Calculated properties

With r2SCAN+rVV10, we obtain for LuAg3Sb2S6 [R-3] a density of 5.03 g/cm³, an energy above competing phases of 72 meV/atom and a cohesive energy of 3.79 eV/atom.
With r2SCAN+U, we obtain for brannerite-type ZnV2O6 [C2/m] a density of 4.37 g/cm³ and an energy above competing phases of 5 meV/atom. Measurements on ZnV2O6 (C2) find a density of 4.35 g/cm³.
With r2SCAN+rVV10, we obtain for α′-tetraphosphorus triselenide [No. 62] a density of 3.22 g/cm³, an energy above competing phases of 21 meV/atom and a cohesive energy of 3.23 eV/atom.
With DFT-r2SCAN, we obtain for Ag7MnTiV7O8F32 [P1] a density of 4.43 g/cm³, an energy above competing phases of 22 meV/atom and a cohesive energy of 4.54 eV/atom.
Calculations on Mg4 Na1 Nb4 Ru2 W1 [No. 123] with DFT-r2SCAN yield a density of 6.33 g/cm³, an energy above competing phases of 32 meV/atom, a cohesive energy of 4.63 eV/atom and a states at Fermi level of 0.58 per eV per atom.
With DFT-r2SCAN, we obtain for Ba2IrTaO6 [Fm-3m] a density of 9.24 g/cm³ and a cohesive energy of 6.29 eV/atom.
With r2SCAN+rVV10, we obtain for 1T-HfTe2 [P-3m1] (no spin) a density of 7.78 g/cm³, a cohesive energy of 4.88 eV/atom and a states at Fermi level of 0.123 per eV per atom.
With HSEsol, we obtain for Ag1 Al7 Bi1 Cu15 Ga8 Te32 [No. 1] a density of 5.80 g/cm³ and an energy above competing phases of 16 meV/atom.
Calculations on Nd2SmPa3O12 [Imma] with DFT-r2SCAN yield a density of 9.02 g/cm³ and an energy above competing phases of 20 meV/atom.
Calculations on Au1 Ba1 [No. 63] with DFT-r2SCAN yield a density of 8.23 g/cm³, an energy above competing phases of -28 meV/atom, a cohesive energy of 3.50 eV/atom and a states at Fermi level of 0.74 per eV per atom.
Calculations on Mn2Fe9Hg3 [P4/mmm] with DFT-r2SCAN yield a density of 9.82 g/cm³, an energy above competing phases of 68 meV/atom, a cohesive energy of 3.49 eV/atom and a states at Fermi level of 0.69 per eV per atom.
With DFT-r2SCAN, we obtain for Sc3Pd4Sn [Im-3m] a density of 7.94 g/cm³, an energy above competing phases of 98 meV/atom, a cohesive energy of 4.78 eV/atom and a states at Fermi level of 0.58 per eV per atom.